{"formula": "sodium lithium cadmium bromide NaLiCdBr₄", "sg": "Imma", "case": "interstitial Li diffusion, ion charge: 1, path: the easiest", "xc": "HSE06 on a learned potential's paths", "diffusion barrier [eV]": 0.15}
{"formula": "CdSbP", "sg": "C2", "case": "Se at the P position, under the most favorable growth conditions for the defect", "xc": "r²SCAN+rVV10 with HSE06 band edges", "charge-state +1 formation energy (EF at the VB maximum) [eV]": 0.59, "charge-state 0 formation energy (EF at the VB maximum) [eV]": 1.29, "charge-state -1 formation energy (EF at the VB maximum) [eV]": 2.34}
{"formula": "Ba₂In₂O₅ (barium indate)", "sg": "C2/c", "case": "(101̄) face, top layer In₂O₃, then Ba₂O₂ and, on the other side, top layer Ba₂O₂, then In₂O₃", "xc": "DFT (r2SCAN)", "averaged surface energy E_surf [J m⁻²]": 0.83, "isotropic part of the mean tensile surface stress [N/m]": 1.3}
{"formula": "BeSiAsP", "sg": "I2₁2₁2₁", "case": "Li at the Be position", "xc": "r²SCAN with HSE06 band edges", "acceptor ionization energy (0/-) [eV]": 0.07, "charge-state transition level (0/-) under the CBM [eV]": 1.46}
{"formula": "CaMg₂Ni₉ intermetallic", "sg": "R3̄m", "case": "(101̄1) face, top layer half a plane of Ca, then Ni", "xc": "DFT (r2SCAN)", "surface energy σ [J m⁻²]": 1.8}
{"formula": "LaIr₂Ga₂ intermetallic", "sg": "I4/mmm", "case": "(001) face, top layer La, then Ga", "xc": "DFT (r2SCAN)", "WF [eV]": 2.1}
{"formula": "double perovskite La₂MgIrO₆", "case": "(113̄) face, top layer O, then 3 O", "xc": "DFT (r2SCAN)", "direction-averaged surface stress (tensile positive) [N/m]": 1.3}
{"formula": "potassium iron sulfide K₉Fe₂S₇", "sg": "P2₁3", "case": "(100) face, top layer K, then KS", "xc": "r²SCAN+rVV10", "surface energy σ [J m⁻²]": 0.5}
{"formula": "Hg₄TeS₃", "sg": "Pmn2₁", "case": "(110) face, top layer HgS, then Hg", "xc": "r²SCAN+rVV10", "direction-averaged surface stress (tensile positive) [N/m]": -0.1}
{"formula": "Sr₃Te₂S", "sg": "I4/mmm", "case": "S interstitial", "xc": "r²SCAN+rVV10 with HSE06 band edges", "remark": "further charges may be stable", "ZPL (h⁺ capture at q = -2) [eV]": 1.77, "structural relaxation energy after a defect of charge -2 captures a hole [eV]": 0.88, "mean phonon energy ħω for hole capture at q = -2 [meV]": 22, "lower limit on the Huang–Rhys factor for hole capture by a center of charge -2": 40.7, "classical barrier height Eb for nonradiative h⁺ capture at q = -2 [eV]": 0.23, "emission peak energy for radiative hole capture in charge state -2 [eV]": 0.89}
{"formula": "La₂NiGa₁₂ intermetallic", "sg": "P4/nbm", "case": "(001) face, top layer 2 Ga, then Ga", "xc": "DFT (r2SCAN)", "surface energy σ [J m⁻²]": 1.0}
{"formula": "Y₂P₄O₁₃", "sg": "C222₁", "case": "(110) face, top layer O (out of YPO₂), then O, YPO (out of YPO₂) and O, from the bulk band edges", "xc": "DFT (r2SCAN)", "VBM depth below vacuum [eV]": 8.6}
{"formula": "magnesium zinc oxide Mg₄ZnO₅", "sg": "C2/m", "case": "missing Mg atom, 4i site at (0.2, 0, 0.8)", "xc": "r²SCAN with HSE06 band edges", "FWHM at 300 K of the luminescence from electron capture by a centre of charge -1 [eV]": 0.62}
{"formula": "NiGa5", "sg": "I4/mcm", "case": "neutral Ga vacancy, site 4c at 0 0 0, Ga-rich", "xc": "DFT (r2SCAN)", "unrelaxed formation energy E_f [eV]": 0.96, "ΔM_tot [μ_B]": 0.0}
{"formula": "alpha-PbO2-type germanium dioxide", "case": "(021) face, top layer O, then O and Ge", "xc": "DFT (r2SCAN)", "change in distance of the outermost O atoms from the slab midplane on relaxation [angstrom]": 0.10}
{"formula": "Ag4SiO4", "sg": "P42/n", "case": "(100) surface, ending in Ag (out of AgO) over O (out of AgO), Ag, O, Si, O, Ag, AgO, AgO and Ag", "xc": "DFT (r2SCAN)", "direction-averaged surface stress (tensile positive) [N/m]": -0.1}
{"formula": "KGdMo2O8", "sg": "P-1", "case": "(01-1) surface, ending in O over O and 2 O", "xc": "DFT (r2SCAN)", "change in distance of the outermost O atoms from the slab midplane on relaxation [angstrom]": 0.28}
{"formula": "face-centered cubic rhodium", "case": "neutral Rh vacancy, under rhodium-rich conditions", "xc": "DFT (r2SCAN)", "E_f [eV]": 1.8, "experiment": "Rh (Fm-3m): vacancy formation energy 1.71 eV"}
{"formula": "ternary skutterudite Rh₂Ge₃Se₃", "sg": "R3̄", "case": "O at the Se position, Wyckoff position 18f (0.05, 0.6, 0.6), at the chemical potential limit most favorable to the defect", "xc": "r²SCAN with HSE06 band edges", "formation energy (EF = Eg/2) [eV]": 1.83}
{"formula": "calcium tungsten oxide Ca₂W₃O₈", "sg": "Cm", "case": "(223̄) face, top layer WO₂ (out of Ca₂W₃O₈), then Ca₂W₂O₆ (out of Ca₂W₃O₈) and Ca₂W₃O₈, from the bulk band edges", "xc": "hybrid DFT (HSE06)", "VBM depth below vacuum [eV]": 4.7}
{"formula": "orthorhombic SrCuO₂", "case": "(001) face, top layer SrCuO₂, then SrCuO₂", "xc": "DFT (r2SCAN)", "change in distance of the outermost Sr atoms from the slab midplane on relaxation [angstrom]": -0.09, "change in distance of the outermost Cu atoms from the slab midplane on relaxation [angstrom]": -0.05}
{"formula": "CuAlGeS₄", "sg": "I4̄", "case": "Ge-on-Al antisite defect, under the most favorable growth conditions for the defect", "xc": "r²SCAN with HSE06 band edges", "charge-state +1 formation energy (EF at the VB maximum) [eV]": -0.98, "charge-state 0 formation energy (EF at the VB maximum) [eV]": 1.01, "charge-state -1 formation energy (EF at the VB maximum) [eV]": 3.18}
{"formula": "Sr₂GaTaO₆ (strontium gallium tantalate)", "sg": "I4/m", "case": "La at the Sr position, under the most favorable growth conditions for the defect", "xc": "r²SCAN with HSE06 band edges", "remark": "further charges may be stable", "formation energy (EF = Eg/2) [eV]": -0.62}
{"formula": "Rb3Tm2Cu4Br13", "sg": "Pn-3", "case": "(100) surface, ending in Rb3Br4 (out of Rb3Br5) over 2 Cu, from the bulk band edges", "xc": "r²SCAN+rVV10", "remark": "4f levels left out", "VBM depth below vacuum [eV]": 4.6}